1. orthorhombic Cr-Mo-Ir-Zn compound CrMo2Ir6Zn3 (Cmmm): vdW-DF calculated energy band gap 0.00 eV